Calculated properties

Hf4CuZn (space group P4/mmm), (110) surface, 4.5 Å film
functional: vdW-DF
DOS within ~0.2 eV of E$_F$: 1.305 states/eV per atom

C40 NbSi$_2$, (0001) surface plane, 13.1 Å thick film
functional: GGA-PBEsol
DOS within ~0.2 eV of E$_F$: 0.654 states/eV per atom

Zr$_4$RuRh (space group No. 123), (101) surface plane, 9.4 Å thick film
functional: HSE
DOS within ~0.2 eV of E$_F$: 0.640 states/eV per atom

RuFeRhGa (space group No. 216), (110) surface plane, 8.4 Å thick film
functional: HSE
DOS within ~0.2 eV of E$_F$: 0.332 states/eV per atom
spin polarization around the Fermi energy: 2.42 %
largest on-site spin moment: 3.589 Bohr magnetons

Ag$_8$Cu (space group No. 12)
functional: WC
DOS within ~0.2 eV of E$_F$: 0.259 states/eV per atom

Y3Ge2 (space group P4/mbm), (100) surface, 7.5 Å film
functional: r2SCAN+D3(BJ)
DOS within ~0.2 eV of E$_F$: 1.240 states/eV per atom

CuSe2 (space group P63/mmc), (11-20) surface, 9.5 Å film
functional: r²SCAN
DOS within ~0.2 eV of E$_F$: 0.560 states/eV per atom

Au$_3$Cu (space group No. 194), (10-10) surface plane, 9.7 Å thick film
functional: HSE
remark: doubtful
DOS within ~0.2 eV of E$_F$: 0.231 states/eV per atom

ZrNbW$_2$N$_4$ (space group No. 187), (11-20) surface plane, 7.3 Å thick film
functional: HSE
DOS within ~0.2 eV of E$_F$: 0.378 states/eV per atom

Co$_4$Pd (space group No. 166), (10-11) surface plane, 8.8 Å thick film
functional: optB88-vdW
DOS within ~0.2 eV of E$_F$: 1.116 states/eV per atom
spin polarization around the Fermi energy: -70.97 %
largest on-site spin moment: 1.953 Bohr magnetons

Hf$_4$AuZnN$_2$ (space group No. 187), (11-20) surface plane, 8.0 Å thick film
functional: BEEF-vdW
DOS within ~0.2 eV of E$_F$: 0.588 states/eV per atom

ScNbGe (space group No. 139), (001) surface plane, 22.2 Å thick film
functional: HSE12
DOS within ~0.2 eV of E$_F$: 0.520 states/eV per atom

HfB (space group No. 63), (100) surface plane, 10.5 Å thick film
functional: BEEF-vdW
DOS within ~0.2 eV of E$_F$: 0.447 states/eV per atom

NbRhNi$_2$ (space group No. 59), (001) surface plane, 13.8 Å thick film
functional: r2SCAN+rVV10
DOS within ~0.2 eV of E$_F$: 0.632 states/eV per atom

Ga$_3$N$_2$P (space group No. 156)
functional: r²SCAN
DOS within ~0.2 eV of E$_F$: 0.057 states/eV per atom

Sc4Te4Se (space group C2/m), (110) surface, 15.1 Å film
functional: HISS
DOS within ~0.2 eV of E$_F$: 0.336 states/eV per atom

FeCo4Ni8 (space group C2/m), (100) surface, 11.7 Å film
functional: r²SCAN
DOS within ~0.2 eV of E$_F$: 0.884 states/eV per atom
spin polarization around the Fermi energy: -67.56 %
largest on-site spin moment: 3.045 Bohr magnetons

Ag6InAl (space group R-3), (11-20) surface, 11.5 Å film
functional: r2SCAN+SOC
DOS within ~0.2 eV of E$_F$: 0.263 states/eV per atom

ZrRhZnIn (space group No. 216), (110) surface plane, 9.1 Å thick film
functional: GGA-PBEsol
DOS within ~0.2 eV of E$_F$: 0.737 states/eV per atom

SrCu$_4$Ga$_4$ (space group No. 87)
functional: BLYP
DOS within ~0.2 eV of E$_F$: 0.207 states/eV per atom

PdNiIn$_2$Bi (space group No. 156), (11-20) surface plane, 8.9 Å thick film
functional: HSE03
DOS within ~0.2 eV of E$_F$: 0.354 states/eV per atom

SrCa$_2$Ga (space group No. 123), (110) surface plane, 5.3 Å thick film
functional: GGA-PBEsol
DOS within ~0.2 eV of E$_F$: 0.921 states/eV per atom

HfTi2N (space group Cmmm), (100) surface, 9.1 Å film
functional: HSE
DOS within ~0.2 eV of E$_F$: 0.378 states/eV per atom

SrSc$_4$Zn$_5$, (110) film, film thickness ~7 Å, plane indexed on the ordered lattice
functional: vdW-DF3-opt1
DOS within ~0.2 eV of E$_F$: 0.940 states/eV per atom

Hf$_5$Fe$_4$Al (space group No. 123), (110) surface plane, 8.8 Å thick film
functional: HSE
DOS within ~0.2 eV of E$_F$: 0.341 states/eV per atom
spin polarization around the Fermi energy: -5.18 %
largest on-site spin moment: 2.516 Bohr magnetons

VMo$_3$ (space group No. 225)
functional: r2SCAN+SOC
DOS within ~0.2 eV of E$_F$: 0.513 states/eV per atom
⟨v$_F$⟩: 6.577 10⁵ m/s

BaZnGe (space group P63/mmc)
functional: PBEsol+D3(BJ)
DOS within ~0.2 eV of E$_F$: 0.290 states/eV per atom

Zr$_2$S$_3$ (space group No. 12), (010) surface plane, 21.4 Å thick film
functional: r²SCAN
DOS within ~0.2 eV of E$_F$: 0.368 states/eV per atom

WCo2Ni (space group I-4m2)
functional: GGA-PBEsol
DOS within ~0.2 eV of E$_F$: 1.109 states/eV per atom
⟨v$_F$⟩: 1.882 10⁵ m/s
spin polarization around the Fermi energy: -43.57 %
shear modulus (VRH average): 133.9 GPa
Hill Young's modulus E$_H$: 347.7 GPa
elastic constant C$_{11}$: 400.4 GPa

Cr$_2$Pd$_2$C (space group No. 166), (10-11) surface plane, 7.2 Å thick film
functional: HSE
DOS within ~0.2 eV of E$_F$: 0.345 states/eV per atom
spin polarization around the Fermi energy: 36.50 %
largest on-site spin moment: 2.950 Bohr magnetons

Sc3NiCu2 (space group Cmmm), (010) surface, 6.7 Å film
functional: r²SCAN
DOS within ~0.2 eV of E$_F$: 0.735 states/eV per atom

Ta$_3$NbP$_4$ (space group No. 44), (100) surface plane, 4.9 Å thick film
functional: HSE
DOS within ~0.2 eV of E$_F$: 0.601 states/eV per atom